Relaxed structures from a DFT study of a Si vacancy near the interface of SiO2 on relaxed Si0.5Ge0.5(001)

They can include metastable forms and reference structures, such as a clean host or a free molecule. Learned potentials proposed many of the starting structures, and made any amorphous part.

A periodic cell (Ge47H4O72Si88, charge -2), relaxed in r2SCAN:
211
Lattice="11.1006 0 0 0 11.1006 0 0.0499 0.6202 30.3851" pbc="T T T"
H 2.763 8.308 0.007
O 10.513 5.495 0.203
O 0.141 0.238 0.431
O 2.791 0.614 0.62
Si 1.311 1.343 0.623
Ge 1.713 7.368 0.584
Ge 6.383 1.184 0.727
Si 4.722 4.881 0.791
Si 6.552 6.51 0.773
Si 9.584 4.387 0.943
Si 10.059 10.284 0.869
Si 4.197 0.19 1.361
O 4.481 9.662 1.373
Si 8.247 0.197 2.014
Si 2.869 5.77 1.962
Si 5.581 8.531 1.95
Ge 0.087 2.88 2.066
Ge 5.701 3.103 2.082
Ge 0.219 8.647 2.095
Si 8.228 5.731 2.319
Si 1.497 4.347 3.339
Ge 4.243 1.555 3.35
Ge 4.21 7.152 3.411
Ge 9.797 7.195 3.375
Si 7.053 9.79 3.374
Si 1.659 10.069 3.376
Ge 9.679 1.54 3.455
Si 7.022 4.291 3.637
Si 2.803 2.915 4.721
Ge 0.068 5.701 4.743
Ge 5.636 0.113 4.751
Si 8.413 8.507 4.809
Si 2.808 8.575 4.775
Ge 0.027 11.146 4.767
Si 8.415 2.94 4.915
Ge 5.532 5.68 4.857
Ge 1.419 1.534 6.123
Ge 1.494 7.102 6.148
Ge 7.027 1.494 6.208
Si 4.127 4.272 6.176
Si 9.782 4.351 6.195
Ge 7.016 7.1 6.172
Si 4.198 9.882 6.154
Si 9.72 9.875 6.213
Ge 5.589 2.942 7.546
Ge 5.604 8.538 7.545
Si 2.814 11.24 7.515
Ge 0.075 2.966 7.556
Si 2.786 5.652 7.55
Si 8.374 5.686 7.552
Ge 0.057 8.502 7.55
Si 8.369 11.207 7.6
Ge 4.158 1.54 8.931
Ge 9.745 1.545 8.933
Si 7.011 4.313 8.925
Ge 4.172 7.09 8.893
Ge 9.718 7.1 8.94
Si 1.471 9.876 8.926
Si 1.451 4.317 8.959
Si 6.99 9.88 8.963
Si 2.82 2.965 10.318
Si 8.38 2.954 10.301
Ge 5.58 5.682 10.289
Ge 11.113 5.66 10.319
Si 2.823 8.497 10.3
Si 8.339 8.512 10.31
Ge 0.061 11.235 10.326
Ge 5.581 11.245 10.334
Ge 1.472 1.577 11.724
Ge 7.017 1.577 11.708
Si 4.168 4.335 11.685
Si 9.707 4.301 11.713
Ge 1.447 7.067 11.677
Ge 6.974 7.101 11.695
Si 4.177 9.865 11.687
Si 9.703 9.869 11.662
Ge 11.081 8.467 13.004
Ge 0.045 2.993 13.127
Ge 5.616 3.043 13.073
Si 2.782 5.642 13.087
Si 8.323 5.667 13.053
Ge 5.549 8.5 13.101
Si 2.851 11.244 13.057
Si 8.377 11.235 13.066
Si 1.39 9.867 14.285
Ge 4.267 1.576 14.426
Ge 9.711 7.004 14.431
Si 7.034 9.844 14.424
Ge 9.706 1.571 14.475
Si 6.942 4.445 14.524
Ge 4.072 7.088 14.471
Si 1.459 4.322 14.568
Si 2.624 8.51 15.743
Si 8.325 3.03 15.803
Si 8.386 8.469 15.786
Ge 0.066 11.202 15.769
Ge 5.712 11.235 15.815
Si 2.829 2.869 15.883
Ge 0.061 5.74 15.974
Ge 5.506 5.837 15.957
Si 1.997 0.849 16.929
Ge 3.742 10.256 16.863
Si 10.189 9.409 16.982
Si 7.122 1.562 17.14
Si 0.836 7.755 17.109
Si 4.208 4.27 17.237
Ge 9.822 4.152 17.32
Si 6.93 7.322 17.252
H 10.804 3.082 17.816
O 8.341 0.914 18.062
O 7.629 6.199 18.191
O 3.24 5.069 18.348
O 6.326 8.44 18.306
H 3.915 9.9 18.333
Si 5.482 2.642 18.383
O 9.792 9.854 18.526
O 1.789 0.751 18.583
O 4.299 1.565 18.761
O 1.067 7.651 18.757
Si 8.795 5.469 19.029
Si 8.865 10.998 19.203
Si 2.864 1.536 19.506
O 0.839 5.176 19.51
O 2.202 2.99 19.615
Si 2.326 4.571 19.596
O 9.82 6.624 19.554
O 6.17 3.091 19.781
Si 0.314 6.68 19.814
Si 6.505 9.07 19.792
O 7.538 10.306 19.822
O 9.741 0.692 20.321
O 8.094 4.788 20.322
O 5.07 9.606 20.345
Si 6.662 4.214 20.821
O 5.512 5.354 20.844
O 7.034 7.941 20.842
O 3.147 0.94 20.953
O 2.932 4.998 21.018
O 3.849 7.41 21.06
O 0.628 7.113 21.325
Si 4.157 5.893 21.534
Si 4.281 8.883 21.577
Si 10.346 11.4 21.783
O 0.856 11.349 21.881
O 9.817 9.897 22.021
O 2.996 9.715 22.062
O 6.879 3.484 22.224
Si 2.442 11.245 22.16
Si 6.802 7.89 22.455
O 5.39 8.652 22.753
O 9.796 1.301 22.911
Si 0.475 6.848 22.913
O 6.795 6.368 22.972
O 4.192 5.785 23.137
O 10.866 5.434 23.231
O 7.984 8.584 23.252
Si 9.492 9.079 23.368
O 2.867 0.8 23.552
O 1.907 6.913 23.625
O 10.616 7.959 23.555
O 5.056 2.248 23.681
Si 6.471 3.003 23.712
O 7.596 1.965 24.215
Si 9.207 1.949 24.277
Si 3.169 6.199 24.332
O 9.748 3.446 24.354
Si 10.016 5 24.545
Si 7.04 5.844 24.5
Si 4.023 1.346 24.566
O 6.438 4.344 24.632
O 8.637 5.814 24.679
O 9.49 9.99 24.658
O 2.781 4.841 25.086
O 3.826 7.247 25.342
O 4.751 11.264 25.33
O 6.4 6.878 25.547
O 9.697 1.206 25.62
O 3.288 2.338 25.601
O 10.841 5.301 25.893
O 0.63 10.614 25.909
Si 10.121 10.771 25.891
Si 3.205 3.799 26.247
Si 5.104 7.539 26.308
O 5.223 9.085 26.593
Si 4.655 10.625 26.885
O 4.558 4.224 27.004
O 2.992 10.441 27.062
O 2.058 3.816 27.349
O 9.525 10.15 27.253
Si 1.501 10.901 27.271
Si 10.575 5.128 27.481
O 1.19 1.358 27.602
O 4.937 6.718 27.7
O 10.704 3.557 27.895
O 9.09 5.657 27.872
O 5.314 11.411 28.028
Si 1.055 2.854 28.14
Si 5.134 5.178 28.168
O 0.589 6.033 28.246
O 6.695 4.769 28.302
O 0.761 10.068 28.466
Si 10.287 9.673 28.599
O 10.26 8.087 28.862
Si 7.959 5.459 29.018
Si 0.226 7.023 29.49
O 4.427 5.018 29.62
H 6.784 2.051 29.652
O 1.417 2.92 29.699
O 7.42 6.853 29.705
O 9.522 10.378 29.826
O 8.592 4.466 30.158

A periodic cell (Ge47H4O72Si88, charge -2), relaxed in r2SCAN:
211
Lattice="11.1006 0 0 0 11.1006 0 0.0499 0.6202 30.3851" pbc="T T T"
O 10.465 5.429 0.09
O 3.102 0.131 0.157
O 0.398 0.142 0.414
Ge 6.488 1.168 0.558
Ge 1.673 7.335 0.559
O 4.922 9.327 0.603
Si 1.77 1.037 0.74
Si 4.728 4.791 0.734
Si 6.635 6.331 0.747
Si 10.192 10.322 0.842
Si 9.656 4.259 0.897
Si 5.738 8.389 1.702
Si 8.316 0.211 1.936
Si 2.869 5.736 1.892
Ge 0.199 2.773 1.984
Ge 5.511 2.912 2.011
Ge 0.171 8.584 2.072
Si 8.253 5.55 2.289
Ge 3.762 1.462 3.035
Si 6.998 9.805 3.212
Si 1.464 4.356 3.293
Ge 4.211 7.206 3.253
Ge 9.704 7.151 3.314
Si 1.607 10.07 3.273
Ge 9.675 1.585 3.401
Si 6.915 4.159 3.53
Ge 5.424 0.136 4.468
Si 2.798 2.964 4.673
Ge 0.012 5.705 4.679
Ge 5.499 5.682 4.726
Si 8.333 8.53 4.708
Si 2.793 8.584 4.672
Ge 0.007 11.167 4.702
Si 8.347 2.919 4.865
Ge 6.899 1.439 6.046
Ge 1.4 1.567 6.06
Si 4.097 4.315 6.114
Si 9.728 4.345 6.133
Ge 1.462 7.11 6.059
Ge 6.976 7.092 6.08
Si 4.169 9.894 6.051
Si 9.679 9.876 6.118
Si 2.785 11.245 7.439
Ge 5.559 2.944 7.453
Ge 0.029 2.965 7.501
Si 2.754 5.678 7.492
Si 8.337 5.694 7.488
Ge 0.024 8.512 7.472
Ge 5.567 8.538 7.46
Si 8.291 11.201 7.487
Ge 4.136 7.11 8.844
Ge 4.13 1.549 8.863
Ge 9.677 1.539 8.852
Si 1.418 4.324 8.899
Si 6.977 4.309 8.86
Ge 9.693 7.105 8.879
Si 1.44 9.884 8.862
Si 6.959 9.87 8.895
Ge 5.549 5.686 10.234
Si 2.793 2.971 10.266
Si 8.348 2.958 10.253
Ge 11.09 5.668 10.274
Si 2.793 8.515 10.259
Si 8.316 8.516 10.26
Ge 0.019 11.242 10.26
Ge 5.558 11.25 10.275
Si 4.146 4.337 11.647
Ge 1.43 7.072 11.646
Si 9.682 9.872 11.622
Ge 1.444 1.577 11.675
Ge 6.995 1.577 11.673
Si 9.689 4.299 11.671
Ge 6.955 7.097 11.653
Si 4.157 9.876 11.65
Ge 5.596 3.047 13.049
Si 8.309 5.665 13.023
Ge 11.069 8.481 12.979
Si 8.365 11.238 13.041
Si 2.834 11.254 13.03
Ge 0.031 2.995 13.098
Si 2.77 5.643 13.067
Ge 5.535 8.504 13.069
Si 1.385 9.875 14.275
Ge 4.252 1.581 14.421
Ge 9.706 7.005 14.402
Si 7.024 9.844 14.407
Ge 9.706 1.568 14.463
Si 6.935 4.441 14.508
Ge 4.071 7.086 14.459
Si 1.451 4.314 14.556
Si 2.621 8.512 15.733
Si 8.321 3.025 15.799
Si 8.387 8.466 15.768
Ge 0.08 11.213 15.781
Ge 5.716 11.242 15.815
Si 2.819 2.865 15.899
Ge 0.055 5.745 15.958
Ge 5.512 5.84 15.961
Ge 3.749 10.249 16.866
Si 2.009 0.842 16.985
Si 10.194 9.402 16.963
Si 0.836 7.749 17.11
Si 7.142 1.558 17.165
Si 4.219 4.259 17.244
Ge 9.819 4.16 17.315
Si 6.956 7.323 17.265
H 10.807 3.096 17.814
O 8.367 0.928 18.105
O 7.642 6.213 18.235
O 6.389 8.467 18.323
H 3.936 9.867 18.33
Si 5.497 2.637 18.406
O 3.286 5.061 18.391
O 9.8 9.836 18.516
O 1.834 0.737 18.656
O 4.336 1.548 18.828
O 1.06 7.644 18.768
Si 8.807 5.458 19.055
Si 8.922 10.998 19.217
Si 2.904 1.537 19.575
Si 2.37 4.571 19.636
O 0.883 5.175 19.557
O 9.84 6.593 19.613
O 2.237 2.99 19.665
O 6.144 3.13 19.814
Si 0.337 6.673 19.843
Si 6.566 9.087 19.808
O 7.605 10.319 19.882
O 9.865 0.662 20.315
O 8.109 4.77 20.359
O 5.124 9.612 20.364
Si 6.667 4.229 20.858
O 5.559 5.408 20.916
O 7.08 7.949 20.863
O 3.189 1.009 21.063
O 2.978 4.995 21.066
O 3.87 7.422 21.106
O 0.661 7.108 21.363
Si 4.185 5.909 21.587
Si 4.329 8.894 21.589
Si 10.437 11.396 21.796
O 9.965 9.871 22.012
O 3.043 9.728 22.071
O 0.939 11.422 22.06
O 6.816 3.496 22.276
Si 2.538 11.263 22.265
Si 6.864 7.929 22.473
O 5.436 8.666 22.775
O 9.759 1.263 22.886
O 6.908 6.423 23.04
Si 0.547 6.882 22.958
O 4.216 5.804 23.199
O 8.026 8.691 23.245
O 11.037 5.443 23.354
Si 9.56 9.106 23.367
O 10.626 7.942 23.597
O 3.089 0.651 23.702
O 1.983 7.062 23.659
Si 6.507 3.073 23.799
O 5.089 2.328 23.923
O 7.59 1.963 24.24
Si 9.201 1.965 24.228
O 9.679 3.482 24.172
Si 3.225 6.326 24.381
Si 10.1 4.96 24.588
Si 7.189 5.927 24.567
O 9.578 10.048 24.638
O 6.587 4.425 24.703
Si 4.037 1.436 24.77
O 8.788 5.89 24.763
O 2.756 5.053 25.236
O 3.965 7.4 25.321
O 9.705 1.284 25.603
O 3.098 2.474 25.561
O 6.54 7.005 25.588
Si 10.131 10.851 25.891
O 4.781 11.574 25.852
O 10.905 4.953 25.973
O 0.642 10.758 25.955
Si 3.168 3.906 26.297
Si 5.212 7.593 26.345
O 5.28 9.158 26.765
O 4.62 4.203 26.928
O 2.916 10.321 27.123
Si 4.513 10.558 27.122
O 9.504 10.202 27.229
Si 1.46 10.936 27.354
O 2.161 3.877 27.523
Si 10.667 5.012 27.576
O 1.373 1.388 27.745
O 5.01 6.697 27.669
O 9.146 5.501 27.855
Si 5.195 5.14 28.122
O 6.74 4.688 28.234
O 0.592 6.124 28.167
O 10.9 3.542 28.251
Si 1.277 2.858 28.407
O 0.712 10.047 28.467
Si 10.231 9.692 28.596
O 4.9 11.13 28.591
O 10.171 8.11 28.858
Si 8.008 5.339 28.999
O 4.444 4.973 29.534
Si 0.174 7.044 29.457
H 7.105 2.299 29.617
O 7.463 6.744 29.64
O 9.545 10.493 29.799
O 1.824 2.811 29.903
O 8.604 4.348 30.146
Si 4.699 11.385 30.245
H 2.727 8.931 30.345

A periodic cell (Ge47H4O72Si88, charge -1, net moment 1 μB), relaxed in r2SCAN:
211
Lattice="11.1006 0 0 0 11.1006 0 0.0499 0.6202 30.3851" pbc="T T T"
Si 1.583 1.135 0.003
O 10.332 5.633 0.11
O 0.286 0.186 0.326
Ge 6.447 1.205 0.493
Ge 1.669 7.363 0.515
O 4.782 9.464 0.646
Si 6.586 6.413 0.724
Si 4.698 4.815 0.751
Si 10.142 10.309 0.795
Si 9.552 4.451 0.911
O 1.522 2.315 1.107
Si 5.668 8.484 1.671
Si 8.278 0.224 1.871
Si 2.865 5.801 1.903
Ge 5.441 2.884 2.003
Ge 0.103 3.063 2.034
Ge 0.237 8.672 2.055
Si 8.181 5.68 2.327
Ge 3.824 1.347 3.23
Si 6.998 9.836 3.205
Ge 9.688 1.587 3.323
Ge 4.229 7.244 3.258
Ge 9.757 7.218 3.34
Si 1.518 4.452 3.367
Si 1.679 10.115 3.379
Si 6.886 4.171 3.516
Ge 5.529 0.147 4.586
Ge 0.034 0.146 4.711
Si 2.812 2.976 4.709
Ge 5.509 5.707 4.736
Ge 0.036 5.764 4.732
Si 2.87 8.61 4.731
Si 8.356 8.575 4.706
Si 8.383 2.955 4.819
Ge 6.977 1.492 6.085
Ge 1.411 1.616 6.107
Si 4.116 4.345 6.134
Si 9.74 4.372 6.134
Ge 6.999 7.122 6.079
Ge 1.485 7.169 6.098
Si 4.226 9.919 6.12
Si 9.706 9.917 6.118
Si 2.806 0.175 7.466
Ge 0.03 3.005 7.529
Ge 5.59 2.978 7.468
Si 2.776 5.713 7.512
Si 8.35 5.721 7.491
Ge 5.603 8.546 7.501
Ge 0.04 8.561 7.495
Si 8.342 11.24 7.515
Ge 4.158 1.579 8.877
Ge 9.706 1.568 8.889
Si 6.998 4.341 8.878
Si 1.431 4.361 8.914
Ge 4.163 7.126 8.872
Ge 9.71 7.131 8.884
Si 1.461 9.919 8.887
Si 6.995 9.897 8.909
Si 2.811 3 10.273
Si 8.362 2.983 10.271
Ge 5.567 5.702 10.26
Ge 11.102 5.697 10.29
Si 2.809 8.534 10.273
Si 8.338 8.536 10.276
Ge 0.042 11.269 10.289
Ge 5.581 11.271 10.285
Si 9.7 9.892 11.639
Ge 1.463 1.607 11.69
Ge 7.008 1.6 11.686
Si 9.701 4.322 11.687
Si 4.158 4.356 11.665
Ge 1.443 7.095 11.659
Ge 6.972 7.118 11.667
Si 4.174 9.896 11.658
Si 8.316 5.679 13.038
Ge 11.081 8.496 12.993
Si 2.846 11.274 13.037
Ge 0.042 3.016 13.114
Ge 5.603 3.06 13.062
Si 2.777 5.661 13.078
Ge 5.544 8.52 13.077
Si 8.376 11.258 13.05
Si 1.395 9.892 14.283
Ge 4.257 1.598 14.43
Ge 9.716 7.015 14.411
Si 7.031 9.861 14.407
Ge 9.713 1.586 14.475
Si 6.94 4.451 14.523
Ge 4.076 7.102 14.468
Si 1.46 4.333 14.572
Si 2.625 8.525 15.742
Si 8.325 3.034 15.818
Si 8.388 8.475 15.761
Ge 0.08 11.222 15.787
Ge 5.712 11.25 15.809
Si 2.825 2.879 15.914
Ge 0.057 5.753 15.975
Ge 5.506 5.843 15.968
Ge 3.751 10.263 16.87
Si 2.009 0.852 16.985
Si 10.191 9.405 16.961
Si 0.838 7.759 17.119
Si 7.126 1.558 17.162
Si 6.952 7.327 17.248
Ge 9.819 4.17 17.338
Si 4.215 4.274 17.276
H 10.809 3.103 17.829
O 8.325 0.891 18.101
O 7.649 6.225 18.216
O 6.361 8.465 18.294
H 3.945 9.892 18.334
Si 5.497 2.642 18.42
O 3.272 5.06 18.423
O 9.78 9.818 18.511
O 1.827 0.736 18.65
O 4.319 1.571 18.833
O 1.056 7.66 18.774
Si 8.799 5.481 19.067
Si 8.888 10.967 19.215
Si 2.884 1.542 19.577
O 0.864 5.197 19.573
O 9.829 6.62 19.621
O 2.197 2.987 19.667
Si 2.34 4.568 19.659
O 6.189 3.093 19.82
Si 6.531 9.046 19.796
Si 0.326 6.699 19.857
O 7.584 10.268 19.891
O 9.838 0.648 20.293
O 8.086 4.809 20.367
O 5.086 9.559 20.355
O 7.018 7.87 20.824
Si 6.675 4.199 20.877
O 5.506 5.314 20.968
O 3.179 0.996 21.055
O 2.927 4.967 21.103
O 3.864 7.368 21.182
O 0.645 7.155 21.373
Si 4.318 8.86 21.609
Si 4.148 5.845 21.65
Si 10.423 11.388 21.768
O 9.916 9.879 22.006
O 0.926 11.379 22.019
O 3.043 9.712 22.087
O 6.899 3.456 22.281
Si 2.522 11.244 22.25
Si 6.832 7.849 22.438
O 9.782 1.287 22.849
O 5.451 8.656 22.776
O 6.813 6.355 23.037
Si 0.541 6.932 22.971
O 8.056 8.527 23.172
O 11.004 5.499 23.345
O 4.151 5.705 23.265
Si 9.523 9.093 23.348
O 10.674 8.025 23.642
O 3.042 0.664 23.691
O 1.979 7.066 23.674
O 5.143 2.239 23.846
Si 6.547 3.019 23.791
Si 9.26 1.962 24.215
O 9.736 3.479 24.182
O 7.649 1.947 24.28
Si 3.182 6.306 24.428
Si 10.089 4.98 24.575
Si 7.146 5.874 24.557
O 9.353 10.047 24.61
Si 4.037 1.447 24.714
O 6.565 4.365 24.71
O 8.747 5.864 24.734
O 3.959 7.395 25.324
O 2.664 5.109 25.369
O 3.159 2.554 25.474
O 9.83 1.253 25.552
O 6.521 6.946 25.601
O 0.565 10.439 25.813
Si 10.076 10.779 25.818
O 4.74 11.579 25.82
O 10.888 5.014 25.969
Si 3.147 3.907 26.338
Si 5.209 7.585 26.334
O 5.314 9.158 26.715
O 4.594 4.249 26.957
O 2.9 10.208 27.013
Si 4.489 10.525 27.045
Si 1.427 10.81 27.142
O 9.461 10.245 27.213
O 1.31 1.31 27.28
O 2.198 3.708 27.611
Si 10.644 4.942 27.565
O 4.989 6.744 27.698
O 9.14 5.476 27.871
O 10.846 3.414 28.115
Si 5.16 5.187 28.143
Si 1.181 2.614 28.254
O 6.704 4.729 28.268
O 0.606 5.951 28.27
O 0.701 10.139 28.42
Si 10.239 9.682 28.522
O 4.843 11.1 28.527
O 10.274 8.082 28.632
Si 7.98 5.386 28.999
Si 0.175 7.04 29.406
H 7.083 2.383 29.582
O 4.4 5.009 29.556
O 7.446 6.801 29.638
O 9.526 10.327 29.803
Si 4.642 11.457 30.144
O 8.567 4.419 30.178
O 3.097 0.957 30.314
H 2.756 8.911 30.277

A periodic cell (Ge47H4O72Si88, charge -1, net moment 1 μB), relaxed in r2SCAN:
211
Lattice="11.1006 0 0 0 11.1006 0 0.0499 0.6202 30.3851" pbc="T T T"
O 10.451 5.476 0.146
O 3.051 0.25 0.209
O 0.338 0.113 0.398
Si 1.634 1.105 0.574
Ge 6.457 1.15 0.555
Ge 1.681 7.331 0.553
Si 4.706 4.768 0.742
O 4.83 9.369 0.67
Si 6.614 6.329 0.753
Si 10.139 10.289 0.842
Si 9.644 4.267 0.883
Si 5.698 8.401 1.712
Si 8.288 0.194 1.939
Si 2.867 5.734 1.904
Ge 0.22 2.776 1.963
Ge 5.447 2.854 2.018
Ge 0.183 8.585 2.064
Si 8.24 5.536 2.295
Ge 3.806 1.34 3.222
Si 7.002 9.779 3.231
Si 1.497 4.325 3.301
Ge 9.732 7.12 3.341
Ge 4.225 7.18 3.27
Ge 9.69 1.569 3.374
Si 1.592 10.015 3.414
Si 6.891 4.123 3.533
Ge 5.503 0.094 4.575
Si 2.807 2.94 4.721
Ge 0.039 5.666 4.694
Ge 5.513 5.662 4.747
Si 2.86 8.546 4.734
Si 8.351 8.505 4.717
Ge 11.104 0.101 4.75
Si 8.366 2.907 4.853
Ge 6.955 1.436 6.09
Ge 1.411 1.567 6.116
Si 4.118 4.3 6.141
Si 9.737 4.324 6.144
Ge 1.47 7.088 6.079
Ge 6.993 7.072 6.097
Si 9.695 9.847 6.135
Si 4.207 9.872 6.118
Ge 5.583 2.93 7.477
Ge 0.027 2.958 7.536
Si 2.775 5.665 7.514
Si 8.352 5.676 7.503
Ge 0.041 8.493 7.493
Ge 5.595 8.505 7.503
Si 2.801 11.229 7.475
Si 8.329 11.185 7.517
Ge 4.152 1.536 8.885
Ge 9.697 1.521 8.888
Si 1.428 4.318 8.917
Si 6.996 4.295 8.882
Ge 4.155 7.086 8.874
Ge 9.707 7.087 8.896
Si 1.455 9.866 8.886
Si 6.985 9.854 8.916
Si 8.361 2.942 10.274
Si 2.808 2.962 10.277
Ge 5.566 5.665 10.259
Ge 11.103 5.657 10.295
Si 2.808 8.496 10.277
Si 8.336 8.5 10.279
Ge 0.039 11.225 10.286
Ge 5.58 11.235 10.291
Si 9.696 9.858 11.641
Ge 1.46 1.569 11.688
Ge 7.008 1.565 11.692
Si 4.157 4.321 11.665
Si 9.701 4.287 11.687
Ge 1.442 7.06 11.663
Ge 6.97 7.084 11.667
Si 4.174 9.861 11.66
Si 8.32 5.653 13.035
Ge 11.083 8.468 12.993
Si 2.851 11.245 13.034
Ge 0.043 2.984 13.111
Ge 5.606 3.032 13.063
Si 2.779 5.63 13.078
Ge 5.549 8.491 13.079
Si 8.377 11.227 13.056
Si 1.398 9.87 14.277
Ge 4.263 1.567 14.431
Ge 9.718 6.992 14.411
Si 7.034 9.832 14.415
Ge 9.714 1.562 14.475
Si 6.943 4.432 14.517
Ge 4.079 7.077 14.463
Si 1.461 4.303 14.568
Si 2.633 8.507 15.731
Si 8.329 3.02 15.81
Si 8.4 8.456 15.769
Ge 0.092 11.207 15.782
Ge 5.722 11.228 15.82
Si 2.831 2.853 15.906
Ge 0.064 5.733 15.968
Ge 5.515 5.83 15.962
Ge 3.754 10.241 16.872
Si 2.017 0.834 16.992
Si 10.202 9.401 16.965
Si 0.845 7.748 17.101
Si 7.14 1.551 17.165
Ge 9.82 4.158 17.33
Si 4.219 4.258 17.254
Si 6.958 7.316 17.253
H 10.806 3.093 17.831
O 8.364 0.92 18.102
O 7.631 6.207 18.231
O 6.385 8.476 18.287
H 3.938 9.859 18.334
Si 5.502 2.637 18.413
O 3.264 5.061 18.379
O 9.817 9.844 18.515
O 1.841 0.729 18.659
O 4.331 1.564 18.842
O 1.071 7.653 18.754
Si 8.804 5.472 19.058
Si 8.925 10.995 19.218
Si 2.894 1.548 19.58
O 2.207 2.994 19.647
Si 2.346 4.575 19.627
O 0.865 5.194 19.559
O 9.833 6.624 19.589
O 6.194 3.112 19.805
Si 0.329 6.699 19.831
Si 6.556 9.085 19.778
O 7.612 10.3 19.874
O 9.856 0.673 20.317
O 5.117 9.624 20.325
O 8.115 4.795 20.37
O 7.04 7.922 20.82
Si 6.677 4.226 20.853
O 5.541 5.378 20.886
O 3.869 7.42 21.037
O 3.177 1.034 21.073
O 2.961 4.994 21.054
O 0.644 7.165 21.342
Si 4.174 5.914 21.546
Si 4.311 8.894 21.535
Si 10.428 11.413 21.8
O 3.018 9.719 22.012
O 9.934 9.897 22.022
O 0.93 11.42 22.059
O 6.831 3.498 22.274
Si 2.529 11.251 22.251
Si 6.824 7.908 22.428
O 5.407 8.666 22.732
O 9.771 1.291 22.894
Si 0.52 6.922 22.933
O 6.843 6.409 23.009
O 4.204 5.851 23.16
O 8.002 8.646 23.189
O 10.982 5.481 23.281
Si 9.513 9.108 23.354
O 1.955 7.076 23.643
O 10.615 7.98 23.605
O 3.096 0.597 23.699
Si 6.507 3.064 23.79
O 5.123 2.254 23.889
O 9.77 3.479 24.249
O 7.627 2.013 24.27
Si 9.236 1.982 24.251
Si 3.213 6.355 24.342
Si 10.083 5.01 24.543
Si 7.126 5.92 24.535
O 9.435 10.033 24.64
Si 4.049 1.401 24.744
O 6.508 4.424 24.691
O 8.724 5.867 24.704
O 2.783 5.058 25.18
O 3.934 7.424 25.307
O 3.117 2.474 25.495
O 9.723 1.257 25.613
O 6.501 7 25.573
O 10.897 5.159 25.919
O 0.574 10.613 25.902
Si 10.066 10.801 25.874
O 4.763 11.565 25.873
Si 3.163 3.902 26.232
Si 5.178 7.591 26.336
O 5.25 9.148 26.797
O 4.579 4.174 26.952
O 2.87 10.295 27.084
Si 4.466 10.543 27.125
O 9.452 10.186 27.237
Si 1.402 10.887 27.273
O 2.077 3.87 27.39
Si 10.62 5.066 27.507
O 1.283 1.363 27.574
O 4.97 6.682 27.655
O 9.111 5.564 27.831
O 10.788 3.53 28.045
Si 5.161 5.132 28.118
Si 1.155 2.841 28.202
O 6.712 4.693 28.241
O 0.581 6.07 28.217
O 0.675 10.074 28.461
Si 10.203 9.676 28.585
O 4.792 11.117 28.619
O 10.181 8.091 28.839
Si 7.985 5.36 28.979
O 4.421 4.97 29.543
Si 0.169 7.034 29.466
H 7.076 2.316 29.631
O 7.436 6.751 29.649
O 1.655 2.801 29.718
O 9.501 10.428 29.814
O 8.615 4.366 30.113
H 2.744 8.918 30.339
Si 4.632 11.41 30.263
